Calculated properties

| Compound | Space group | System | Functional | Remark | Result |
|---|---|---|---|---|---|
| Rb2OsO2F4 | C2/m | - | DFT-r2SCAN | - | distance from rubidium to the closest atom in its first coordination shell 2.946 Å; distance from Rb to its farthest first-shell neighbor 3.273 Å |
| Rb2AuCuSe2 | C2/m | - | DFT-r2SCAN | - | distance from rubidium to the closest atom in its first coordination shell 3.468 Å; distance from Rb to its farthest first-shell neighbor 3.709 Å |
| Rb2H2Te | C2/c | +1.6% biaxial strain in the (100) plane | DFT-r2SCAN | doubtful: two programs disagree under PBEsol | distance from rubidium to the closest atom in its first coordination shell 3.456 Å |
| Cs3RbCu2P2 | Pm | - | DFT-r2SCAN | - | distance from rubidium to the closest atom in its first coordination shell 3.534 Å; distance from Rb to its farthest first-shell neighbor 4.018 Å |
| RbCdIrBr4Cl2 | C2 | - | DFT-r2SCAN | - | distance from rubidium to the closest atom in its first coordination shell 3.231 Å; distance from Rb to its farthest first-shell neighbor 3.499 Å |